Computed values

compound & system & method & remark & result \\
\hline
amorphous phase of In-Ga-Zn-O with 1:1:2 cation stoichiometry & O atom (bonded to 2 In, 1 Ga and 1 Zn; 2.81 Å from the defect) at an O vacancy holding one H (charge -1; as H on metal; the missing O was bonded to 1 Ga and 2 Zn; nearest metals Zn at 1.6 Å, Zn at 1.9 Å, Ga at 2.0 Å, Zn at 2.9 Å and Ga at 3.3 Å) & HSE06 on r2SCAN geometries & such values missed their lab check; a learned potential made the glass; it may ionize in a larger cell; metals trap two of the electrons, and in HSE06 such forms are almost never as stable as charge +1 & nuclear quadrupole coupling constant C_Q of ¹⁷O 4.15 MHz \\
non-crystalline InGaZnO4 & O atom (bonded to 2 In and 1 Zn; 3.99 Å from the defect) at an O vacancy (charge +2; the missing O was bonded to 3 In and 1 Zn; nearest metals In at 2.2 Å, In at 2.4 Å, Zn at 2.5 Å, In at 2.5 Å and Zn at 3.1 Å) & LAK on r2SCAN geometries & such values missed their lab check; a learned potential made the glass & nuclear quadrupole coupling constant C_Q of ¹⁷O 3.92 MHz \\
amorphous phase of In-Ga-Zn-O with 3:1:2 cation stoichiometry & O atom (bonded to 2 In and 1 Zn; 3.97 Å from the defect) at interstitial H (charge +1; as a hydroxyl; nearest metals Zn at 2.5 Å, In at 2.7 Å, Ga at 2.8 Å, Ga at 3.0 Å and In at 3.1 Å) & LAK on r2SCAN geometries & such values missed their lab check; a learned potential made the glass; the structure isn't a minimum in HSE06 & nuclear quadrupole coupling constant C_Q of ¹⁷O 5.31 MHz \\
amorphous oxide of Ga and Zn in the atomic ratio 1:5 & O atom (bonded to 1 Ga and 2 Zn; 2.98 Å from the defect) at interstitial H (charge +1; as a hydroxyl; nearest metals Zn at 2.3 Å, Zn at 2.4 Å, Zn at 2.5 Å, Zn at 2.7 Å and Zn at 3.0 Å) & DFT-r2SCAN & such values missed their lab check; a learned potential made the glass & nuclear quadrupole coupling constant C_Q of ¹⁷O 3.57 MHz; EFG tensor asymmetry 0.03 \\
amorphous phase of In-Ga-Zn-O with 2:1:1 cation stoichiometry & O atom (bonded to 2 In, 1 Ga and 1 Zn at 1.96 to 2.18 Å), defect-free, melt-quenched sample 6 & LAK on r2SCAN geometries & such values missed their lab check; a learned potential made the glass & nuclear quadrupole coupling constant C_Q of ¹⁷O 1.55 MHz \\
amorphous In-Ga oxide (In:Ga = 1:5) & O atom (bonded to 1 In and 3 Ga; 3.26 Å from the defect) at an O vacancy (charge +2; the missing O was bonded to 3 Ga; nearest metals Ga at 2.0 Å, Ga at 2.2 Å, Ga at 2.3 Å, Ga at 3.2 Å and Ga at 3.9 Å) & HSE06 on r2SCAN geometries & such values missed their lab check; a learned potential made the glass & nuclear quadrupole coupling constant C_Q of ¹⁷O -1.63 MHz \\
amorphous phase of In-Ga-Zn-O with 2:1:2 cation stoichiometry & O atom (bonded to 2 In, 1 Ga and 1 Zn; 3.77 Å from the defect) at interstitial H (charge +1; as a hydroxyl; nearest metals Ga at 2.3 Å, Ga at 2.3 Å, Zn at 2.7 Å, In at 2.8 Å and Zn at 3.0 Å) & LAK on r2SCAN geometries & such values missed their lab check; a learned potential made the glass; the sign means little, as η is near 1 & nuclear quadrupole coupling constant C_Q of ¹⁷O -2.20 MHz \\
amorphous Ga-Zn oxide (Ga:Zn = 1:2) & O atom (bonded to 1 Ga and 2 Zn; 3.10 Å from the defect) at an O vacancy holding one H (charge +1; as H on metal; the missing O was bonded to 2 Ga and 1 Zn; nearest metals Ga at 1.8 Å, Zn at 1.9 Å, Zn at 2.5 Å, Ga at 3.2 Å and Zn at 3.6 Å) & DFT-r2SCAN & such values missed their lab check; a learned potential made the glass; includes a lasting rearrangement of the glass & nuclear quadrupole coupling constant C_Q of ¹⁷O 5.58 MHz; EFG tensor asymmetry 0.69 \\
amorphous phase of In-Ga-Zn-O with 4:2:3 cation stoichiometry & O atom (bonded to 2 In and 2 Zn; 3.03 Å from the defect) at interstitial H (charge +1; as a hydroxyl; nearest metals Ga at 2.4 Å, In at 2.7 Å, Ga at 2.8 Å, In at 2.8 Å and In at 2.8 Å) & HSE06 on r2SCAN geometries & such values missed their lab check; a learned potential made the glass & nuclear quadrupole coupling constant C_Q of ¹⁷O -2.78 MHz \\